Computed values

According to DFT (PBEsol), rock-salt TiN (biaxially strained by +2% in the (001) plane, cell otherwise fixed) has a lowest optical phonon at the zone centre (negative if imaginary) of 472.3 cm⁻¹.
According to PET-OMAD-S (machine-learned potential), the aluminum niobium oxide AlNbO4 in P-4m2 (at 10 GPa) has a lowest optical phonon at the zone centre (negative if imaginary) of -114.5 cm⁻¹.
According to DFT (PBE), ZrGeN2 in R-3m has a lowest optical phonon at the zone centre (negative if imaginary) of -156.0 cm⁻¹.
According to DFT (PBE), ordered Mg0.75Zn0.25O in Cmmm has a lowest optical phonon at the zone centre (negative if imaginary) of 151.7 cm⁻¹.
At the MACE-MPA-0 (machine-learned potential) level, AlB2N2P in P3m1 shows a lowest optical phonon at the zone centre (negative if imaginary) of 115.1 cm⁻¹.
At the vdW-DF level, B2S3 in R-3c shows a lowest optical phonon at the zone centre (negative if imaginary) of 35.22 cm⁻¹.
According to PET-OMAD-S (machine-learned potential), the cesium silver yttrium iodide Cs2AgYI6 in P4/mmm has a lowest optical phonon at the zone centre (negative if imaginary) of 13.78 cm⁻¹.
According to PET-MAD-S 1.6 (machine-learned potential), a 2D sheet of ordered WSe1.5S0.5 has a lowest optical phonon at the zone centre (negative if imaginary) of 107.0 cm⁻¹.
At the PET-OMat-S (machine-learned potential) level, MoAg in Cmmm (remark: doubtful: it relaxed to a cell whose proportions differ from the given one's by over 8%) shows a lowest optical phonon at the zone centre (negative if imaginary) of 116.7 cm⁻¹.
According to revPBE, a 2D sheet of C (in-plane uniaxial ε = -1%, ⊥ shortest lattice translation) has a lowest optical phonon at the zone centre (negative if imaginary) of 860.7 cm⁻¹.
At the PET-OMat-S (machine-learned potential) level, ordered Sc0.5Al0.5N in P4/mmm shows a lowest optical phonon at the zone centre (negative if imaginary) of 144.6 cm⁻¹.
At the PET-OMAD-S+D3(BJ) (machine-learned potential) level, ordered Sn0.5Si0.5C in P63mc shows a lowest optical phonon at the zone centre (negative if imaginary) of 76.33 cm⁻¹.
According to PBE+D3(BJ), the aluminum scandium oxide AlScO3 in P3m1 has a lowest optical phonon at the zone centre (negative if imaginary) of 133.3 cm⁻¹.
At the MACE-MPA-0+D3(BJ) (machine-learned potential) level, Hf2GeSiO8 in R3m shows a lowest optical phonon at the zone centre (negative if imaginary) of -103.2 cm⁻¹.
Experiment gives MgS (rock-salt, Fm-3m) an electronic permittivity of 5.11. At the DFT (PBE) level, MgS in P63mc shows a lowest optical phonon at the zone centre (negative if imaginary) of 63.18 cm⁻¹ and a mean electronic relative permittivity of 4.020.
At the PET-OMat-S+D3(BJ) (machine-learned potential) level, Mg6SSe3Te2 in P3m1 shows a lowest optical phonon at the zone centre (negative if imaginary) of 20.25 cm⁻¹.
At the PET-OMAD-S (machine-learned potential) level, intermetallic CaLa2Ti in P-3m1 shows a lowest optical phonon at the zone centre (negative if imaginary) of -42.59 cm⁻¹.
At the PET-OMat-S (machine-learned potential) level, TiRuNiIr in P4mm shows a lowest optical phonon at the zone centre (negative if imaginary) of 125.4 cm⁻¹.
According to PET-MAD-S 1.6 (machine-learned potential), the yttrium palladium germanide YPd3Ge in P4mm has a lowest optical phonon at the zone centre (negative if imaginary) of 82.97 cm⁻¹.
According to MACE-MPA-0 (machine-learned potential), AlSi2Se6 in C222 (remark: doubtful: it relaxed to a cell whose proportions differ from the given one's by over 8%) has a lowest optical phonon at the zone centre (negative if imaginary) of -37.94 cm⁻¹.
At the DFT (PBEsol) level, InB2N3 in P3m1 shows a lowest optical phonon at the zone centre (negative if imaginary) of 61.99 cm⁻¹.
According to DFT (PBEsol), RbNaH2O2 in Pm (-3% uniaxial strain along [001]) has a lowest optical phonon at the zone centre (negative if imaginary) of -217.7 cm⁻¹ and a mean electronic relative permittivity of 2.361.
According to SevenNet-0 (machine-learned potential), the lead scandium tantalum oxide Pb2ScTaO6 in Amm2 has a lowest optical phonon at the zone centre (negative if imaginary) of 42.67 cm⁻¹.
At the PET-OMAD-S (machine-learned potential) level, TiNbGe2Si2 in C2 shows a lowest optical phonon at the zone centre (negative if imaginary) of 140.1 cm⁻¹.